- HfZrO4 in Pc, Ga on Hf's site next to W on Hf's site, polar orthorhombic phase, Hf and Zr in alternate (001) planes, charge 0, spin 1/2, about C1 symmetry, nucleus: O with 1 Ga at 2.07 Å, 2 Zr at 2.17 to 2.32 Å and 1 W at 2.21 Å, 2.21 Å from the atom with the most spin: PBEsol on HSE06 geometries ¹⁷O isotropic hyperfine coupling constant -0.33 MHz, ¹⁷O dipolar hyperfine coupling T (A∥ = a_iso + 2T) -4.08 MHz, electric quadrupole interaction constant eQV_zz/h of O-17 -1.91 MHz, site spin magnetisation (Voronoi-cell integration) 0.032 electrons
- sapphire (aluminum oxide), La_Al-V_O complex, charge -1, spin 1/2, about C1 symmetry, nucleus: O with 4 Al at 1.85 to 1.97 Å, 3.62 Å from the atom with the most spin: DD-PBE0 on HSE06 geometries ¹⁷O isotropic hyperfine coupling constant -47.4 MHz, ¹⁷O dipolar hyperfine coupling T (A∥ = a_iso + 2T) -3.82 MHz, electric quadrupole interaction constant eQV_zz/h of O-17 1.99 MHz, site spin magnetisation (Voronoi-cell integration) 0.036 electrons
- α-quartz silica, Ge_Si-Cu_i complex, charge 0, spin 1/2, about C1 symmetry, nucleus: O with 1 Si at 1.60 Å and 1 Ge at 1.76 Å, 3.75 Å from the atom with the most spin: r2SCAN on HSE06 geometries (remark: this charge is never the stable one; in a test radical the isotropic part was over 25% off the all-electron value) ¹⁷O isotropic hyperfine coupling constant -19.8 MHz, ¹⁷O dipolar hyperfine coupling T (A∥ = a_iso + 2T) -3.58 MHz
- rock-salt magnesium oxide, Ga_Mg-V_O complex, charge 0, spin 1/2, about C4v symmetry, nucleus: O with 6 Mg at 2.10 to 2.12 Å, 3.5 Å from the atom with the most spin, mean of 4 alike: HSE ¹⁷O isotropic hyperfine coupling constant -4.48 MHz, ¹⁷O dipolar hyperfine coupling T (A∥ = a_iso + 2T) -0.92 MHz, electric quadrupole interaction constant eQV_zz/h of O-17 -0.36 MHz, η_EFG 0.61, site spin magnetisation (Voronoi-cell integration) 0.006 electrons, spin-up minus spin-down p occupation in the atom's PAW sphere 0.003 electrons
- monoclinic hafnia, S_O-Si_Hf complex, charge -1, spin 1/2, on the O site with 4 Hf at a mean 2.20 Å, about C1 symmetry, nucleus: O with 1 Si at 1.66 Å and 2 Hf at 2.10 to 2.19 Å, 1.66 Å from the atom with the most spin: r2SCAN on HSE06 geometries (remark: this charge is never the stable one; in a test radical the isotropic part was over 25% off the all-electron value) ¹⁷O isotropic hyperfine coupling constant -48.7 MHz, ¹⁷O dipolar hyperfine coupling T (A∥ = a_iso + 2T) -4.25 MHz
- antiferrodistortive STO, Na_Sr-Na_Sr complex, charge -1, spin 1/2, about C1 symmetry, nucleus: O with 2 Ti at 1.90 to 1.98 Å and 2 Sr at 2.69 to 2.73 Å, 2.72 Å from the atom with the most spin, mean of 2 alike: PBEsol on HSE06 geometries (remark: this charge is never the stable one; some of the distortion may be the host's own) ¹⁷O isotropic hyperfine coupling constant -4.12 MHz, ¹⁷O dipolar hyperfine coupling T (A∥ = a_iso + 2T) -10.3 MHz, site spin magnetisation (Voronoi-cell integration) 0.066 electrons
- hexagonal lanthana, Mn_La defect, charge 0, spin 2, about C1 symmetry, nucleus: O with 3 La at 2.28 to 2.34 Å, 3.15 Å from the atom with the most spin: HSE ¹⁷O isotropic hyperfine coupling constant -1.57 MHz, ¹⁷O dipolar hyperfine coupling T (A∥ = a_iso + 2T) -0.74 MHz, electric quadrupole interaction constant eQV_zz/h of O-17 1.06 MHz, η_EFG 0.88, site spin magnetisation (Voronoi-cell integration) 0.014 electrons, l = 0 projected spin population in the atom's PAW sphere 0.001 electrons
- monoclinic zirconium dioxide, Cl_O-N_O complex, charge +3, spin 1/2, on the O site with 3 Zr at a mean 2.09 Å and the O site with 3 Zr at a mean 2.09 Å, about C1 symmetry, nucleus: O with 1 N at 1.37 Å and 3 Zr at 2.26 to 2.29 Å, 1.37 Å from the atom with the most spin: DD-PBE0 on HSE06 geometries ¹⁷O isotropic hyperfine coupling constant -12.5 MHz, ¹⁷O dipolar hyperfine coupling T (A∥ = a_iso + 2T) -24.3 MHz, electric quadrupole interaction constant eQV_zz/h of O-17 -11.0 MHz, site spin magnetisation (Voronoi-cell integration) 0.135 electrons
- β-Ga2O3 in C2/m, Tc on Ga's site, charge +3, spin 1/2, on the Ga site with 4 O at a mean 1.84 Å, about Cs symmetry, nucleus: O with 1 Tc at 1.76 Å and 2 Ga at 1.97 to 2.23 Å, 1.76 Å from the atom with the most spin, mean of 2 alike: HSE ¹⁷O isotropic hyperfine coupling constant -1.94 MHz, ¹⁷O dipolar hyperfine coupling T (A∥ = a_iso + 2T) -15.0 MHz, electric quadrupole interaction constant eQV_zz/h of O-17 -3.61 MHz, η_EFG 0.31, site spin magnetisation (Voronoi-cell integration) 0.068 electrons, spin-up minus spin-down p occupation in the atom's PAW sphere 0.042 electrons
- rutile germania, Si_Ge-V_Ge complex, charge -2, spin 1, about C1 symmetry, nucleus: O with 3 Ge at 1.88 to 1.93 Å, 2.48 Å from the atom with the most spin: DD-PBE0 on HSE06 geometries ¹⁷O isotropic hyperfine coupling constant -7.48 MHz, ¹⁷O dipolar hyperfine coupling T (A∥ = a_iso + 2T) -6.27 MHz, electric quadrupole interaction constant eQV_zz/h of O-17 7.15 MHz, site spin magnetisation (Voronoi-cell integration) 0.066 electrons
- hafnon (hafnium silicate), Al_Si-P_Si complex, charge +1, spin 1/2, about Cs symmetry, nucleus: O with 1 Al at 1.81 Å and 2 Hf at 2.20 to 2.33 Å, with the most spin: PBEsol on HSE06 geometries ¹⁷O isotropic hyperfine coupling constant -18.0 MHz, ¹⁷O dipolar hyperfine coupling T (A∥ = a_iso + 2T) -71.3 MHz, electric quadrupole interaction constant eQV_zz/h of O-17 -6.94 MHz, site spin magnetisation (Voronoi-cell integration) 0.489 electrons
- anatase (titanium dioxide), Mn_Ti defect, charge 0, spin 3/2, about D2d symmetry, nucleus: O with 1 Mn at 1.90 Å and 2 Ti at 1.93 to 1.99 Å, 1.9 Å from the atom with the most spin, mean of 4 alike: PBEsol on HSE06 geometries ¹⁷O isotropic hyperfine coupling constant -0.06 MHz, ¹⁷O dipolar hyperfine coupling T (A∥ = a_iso + 2T) 2.36 MHz, electric quadrupole interaction constant eQV_zz/h of O-17 -3.37 MHz, site spin magnetisation (Voronoi-cell integration) 0.036 electrons